According to HISS, Ag on C's site in C (Fd-3m) (net spin 2 μB at charge +1 and 3 μB at charge 0) (remark: the spin is unsure; such values missed their lab check) has a luminescence band width at 0 K for capture of an electron by the defect with charge +1 of 0.17 eV and an emission FWHM at 0 K for hole capture in charge state 0 of 0.19 eV. According to hybrid DFT (HSE06), a Co atom occupying a Ti lattice site (Co_Ti) in rutile titania (charge +2, spin 3/2, about Cs symmetry, nucleus: O with 3 Ti at 1.91 to 2.01 Å, 4.36 Å from the atom with the most spin, mean of 2 alike) (remark: a lower, rearranged state exists) has a p-orbital spin population in the atom's PAW sphere of 0.013 electrons. At the HSE06 on r2SCAN+rVV10 geometries level, Mg/Mo co-substituted Pca2₁ HfO₂ (Mg on 3.12% of cation sites, Mo on 3.12% of cation sites) (unstressed, a single quasi-random Hf₃₀MgMoO₆₄ supercell, uniform P reversal in which polar and spacer layers trade places) (remark: another path to the same state is lower) shows a theoretical energy gap (at the transition state) of 3.5 eV. According to DD-PBE0 on HSE06 geometries, a Sb atom occupying a Ga lattice site (Sb_Ga) in β-gallium(III) oxide (charge +1, spin 1/2, on the Ga site with 6 O at a mean 2.00 Å, about Cs symmetry, nucleus: Ga with 4 O at 1.82 to 1.86 Å, 3.37 Å from the atom with the most spin, mean of 2 alike) (remark: this charge is never the stable one; the isotropic part lacks core polarization) has an isotropic hyperfine parameter a(⁶⁹Ga) of 35.9 MHz and an axial hyperfine coupling constant b of ⁶⁹Ga (with A∥ = a + 2b) of 1.90 MHz. At the rev-vdW-DF2 level, the band of the C-C stretch of CH bonded to two C and Ru (mixed with the bend of CH bonded to two C and Ru; the 2nd highest in wavenumber of 4 such; 2 modes per cell) at the reacting site after the step RuCp2 → Ru(C5H5)* + C5H5* on (2×2)-O/Ru(0001), 0.25 ML in hcp hollow sites (1.0 nm² supercell) (remark: such values missed their lab check in r2SCAN+rVV10; another conformer than in r2SCAN+rVV10; the product may have lower forms) shows an intensity-weighted average harmonic wavenumber of 1288 cm^-1. At the DFT (r2SCAN) level, BAs (boron arsenide) (F4̄3m) (constant hydrostatic P = −2 GPa, tension ∥ [100], other σij relaxed, σ and ε referenced to the state under P alone) shows a d_min(B–As) at peak stress (neighbor pairs of the unstrained lattice) of 2.33 angstrom and a maximum B–As bond length at peak stress (bonds as defined in the unstrained crystal) of 2.33 angstrom. At the HSE06 on r2SCAN geometries level, interstitial Ag at the 90° Shockley partial in Ge (Fd-3m) (Burgers vector 1/6⟨112⟩, line along ⟨110⟩, glide plane (111), core structure: glide set, with the double-period reconstruction, one defect per 16.1 Å of line) (remark: not checked against measurements; an electronic state is unsure) shows a stable q (core site, EF − EV = Eg/2) of 1 e, a ground-state charge of the defect in bulk material away from the dislocation, EF at the middle of the band gap of 1 e and a (+1/-1) transition level above the bulk valence band maximum for the defect at the dislocation core of 0.52 eV. At the DFT (r2SCAN) level, interstitial H near the Ge(001)/Al₂O₃ interface (6.8 Å into the Ge from interface 2, the lower (001) face of Ge against Al2O3, bonded to 2 Ge at charge +1, bonded to 1 Ge at charge -1, Fermi level at the VBM of Ge, against H2 molecules) (remark: one site in one model; not checked against measurements) shows a formation energy of the defect with charge q = +1 of 1.36 eV and a formation energy of the defect with charge q = -1 of 1.70 eV. At the r2SCAN+rVV10 level, the ligand transfer F* + SnCl2 → Cl* + SnFCl, which hands Cl to a top Si atom (originally bonded to 3 O and 1 F) on α-cristobalite SiO₂(101) with an F coverage of 4.9 nm⁻² (surface unit cell of 1.63 nm²) shows a TS Bader partial charge on the reacting Si atom of 3.30 e, a TS Bader partial charge on the reacting F atom of -0.79 e, a TS Bader partial charge on the reacting Sn atom of 1.34 e and a TS Bader partial charge on the reacting Cl atom of -0.73 e. According to hybrid DFT (HSE06), the Ge–O complex (Ge_La–Oᵢ) in A-type lanthana (global-minimum configuration found for each charge state) (remark: the pair may not be bound; the supercell may bias an open shell's anisotropy; not checked against measurements) has a defect level E(+2/+1) − Ev, hydrostatic strain with ΔV/V₀ = -1.5% of 0.735 eV, a defect level E(+2/+1) − Ev, hydrostatic strain with ΔV/V₀ = +1.5% of 0.979 eV, a (+2/+1) charge transition level above the VBM at -2% biaxial strain in the (001) plane of 0.737 eV, a (+2/+1) charge transition level above the VBM at +2% biaxial strain in the (001) plane of 0.938 eV, an ε(+2/+1) − E_VBM for the lowest-energy orientation under [100] uniaxial stress at -1% strain of 0.814 eV and an ε(+2/+1) − E_VBM for the lowest-energy orientation under [100] uniaxial stress at +1% strain of 0.832 eV. At the DD-PBE0 on HSE06 geometries level, the F–H complex (F_O–Hᵢ) in ferroelectric orthorhombic hafnia (charge -1, spin 1/2, on the O site with 3 Hf at a mean 2.10 Å, about C1 symmetry, nucleus: O with 3 Hf at 2.07 to 2.15 Å, 2.07 Å from the atom with the most spin) (remark: this charge is never the stable one; the electron may be partly the host's own) shows an isotropic ¹⁷O hyperfine constant A_iso of -10.7 MHz, an anisotropic ¹⁷O hyperfine coupling constant b (A∥ = a + 2b) of -5.35 MHz, a ¹⁷O CQ of 1.88 MHz and a N↑ − N↓ in the atom's Voronoi cell of 0.068 electrons. At the DFT (r2SCAN) level, an O atom (bonded to 3 In and 1 Zn; 3.07 Å from the defect) at interstitial H (charge -1; as a hydroxyl; nearest metals Zn at 2.4 Å, In at 2.8 Å, In at 2.9 Å, In at 3.0 Å and In at 3.1 Å) in amorphous In-Zn oxide (In:Zn = 2:1) (remark: not checked against measurements; a learned potential made the glass; metals trap two of the electrons, and in HSE06 such forms are almost never as stable as charge +1; without the cell's charged background, about 0.2 eV higher per unit of positive charge; with the core hole its sign may differ) shows an initial-state contribution to the O 1s binding energy shift from the average over O atoms in the defect-free film of -0.09 eV and an O 1s BE shift (initial state only, same atom, defective minus pristine) of 0.14 eV. According to HSE06 ΔSCF, a Si atom (bonded to 2 Si at 2.37 to 2.49 Å and 1 Ge at 2.44 Å; 1.9 Å from the defect's centre; 3.6 Å into the Si0.5Ge0.5 from the interface) at a Si vacancy (charge -2; 4.9 Å into the Si0.5Ge0.5 from the interface) in a stack of epi-Si₀.₅Ge₀.₅ on (001) Si with no strain relaxation (remark: atoms' shifts narrowly missed their lab check; one small model of the interface; the frozen core made Si's shifts 12% too large in test molecules) has a Si 2p XPS peak shift towards higher binding energy from the mean peak position inside defect-free Si₀.₅Ge₀.₅ of -0.32 eV. According to DFT-PBEsol, the Σ9 (221) symmetric tilt grain boundary about the [11̄0] axis in CsCl-type NiAl with Mn in place of Al (1.35 solute atoms/nm²) (remark: a lower structure may exist) has a local magnetic moment on the Mn solute of 3.23 μB. According to rev-vdW-DF2 with HSE06 band edges, an Er atom occupying an Al lattice site (Er_Al) in ordered In₀.₂₅Al₀.₇₅P (P4̄3m) (atomically ordered alloy, each species in equilibrium with its pure elemental phase) (remark: the guest's 4f shell is frozen; not checked against measurements) has a defect formation energy E^f for a mid-gap Fermi level of 0.04 eV and a ground-state defect charge for EF − EV = Eg/2 of 0.00 e. According to optB86b-vdW on r2SCAN geometries, Cr migration by the interstitial mechanism in Ta (P42/mnm) (remark: the same calculation in r2SCAN missed its lab check) has a height of the highest saddle point above the substitutional configuration of the diffusing atom of 3.49 eV. According to ωB97M-V//r2SCAN+rVV10, the reaction Zr* + NMe3(g) → Zr(NMe3)* at the added Zr atom (originally bonded to 6 F) on β-ZrF₄(100) with one added ZrF₄ unit (surface unit cell of 1.54 nm²) (remark: not checked against measurements) has a reaction energy of the ligand's uptake of -1.55 eV. At the DFT (r2SCAN) level, Bi at an Ta site in a-Cu₅₀Ta₅₀ (site average) (remark: not checked against measurements; a learned potential made the glass; only 2 sites gave a value; sites were chosen for an easy hop of the host's atom) shows an Eb(solute–V_Ta), neighbouring pair, positive for attraction of 0.64 eV. At the DFT (r2SCAN) level, an O atom (bonded to 1 In and 3 Zn; 3.01 Å from the defect) at an O vacancy (charge 0; the missing O was bonded to 2 In and 2 Zn; nearest metals In at 1.5 Å, Zn at 2.0 Å, In at 2.5 Å, Zn at 2.5 Å and Zn at 3.3 Å) in amorphous In-Zn oxide (In:Zn = 1:5) (remark: such values missed their lab check; a learned potential made the glass; includes a lasting rearrangement of the glass) shows a nuclear quadrupole coupling constant C_Q of ¹⁷O of -2.20 MHz and an EFG asymmetry parameter η of 0.60. According to hybrid DFT (HSE06), Ge on Al's site next to Si on Al's site in α-Al2O3 (R-3c) (charge -1, spin 1/2, about C3 symmetry, nucleus: O with 3 Al at 1.80 to 1.87 Å and 1 Ge at 2.04 Å, 2.04 Å from the atom with the most spin, mean of 3 alike) (remark: this charge is never the stable one) has a p-orbital spin population in the atom's PAW sphere of 0.008 electrons. At the r2SCAN+rVV10 on rev-vdW-DF2 geometries level, an ordered monolayer of the phosphonic acid C11H25O4P (R-PO(OH)2 → RPO3H* + ½ H2, R = 11-hydroxyundecyl) on bare Ir(111) substrate (surface density 5.24 molecules per nm², 1 in each cell) (remark: this kind of calculation missed its lab check; such changes were mostly too negative) shows a ΔΦ of -2.36 eV. At the optB88-vdW//rev-vdW-DF2 level, the reaction Co(tmeda)Cl2* → Co(CH3N(CH2)CH2CH2N(CH3)CH3)Cl2* + H* on Si-terminated CoSi2(111) precovered with 5.4 CH3 per nm² (1.49 nm² cell, tmeda: tetramethylethylenediamine) (remark: the same calculation in rev-vdW-DF2 missed its lab check on clean surfaces' barriers; the surface itself rearranges; any barrier to entering the layer is left out) shows an ETS − E(gas-phase reactant) of -0.90 eV. According to LDA on r2SCAN+rVV10 geometries, a free-standing (1̄11) slab of monoclinic (P21/c) ZrO₂ with 6 cation layers (bare, Hf_Zr doping, 1 per 44 Å² cell, dopants in the first subsurface cation layer) (remark: not checked against measurements) has a solution energy (taking up monoclinic HfO2 and giving off monoclinic ZrO2) of 0.009 eV per Hf and a change in vacuum-level offset upon doping (face nearer the dopants minus far face) of 0.02 eV. At the HISS level, interstitial H near the Si(111)/SiO₂ interface (0.8 Å into the Si from interface 1, bonded to 2 Si at charge +1, bonded to 1 Si at charge -1) (remark: one site in one model; its depth differs with its charge; the same calculation in HSE06 missed its lab check) shows a thermodynamic charge-state transition energy (+1/-1) from the top of the silicon valence band of 1.20 eV.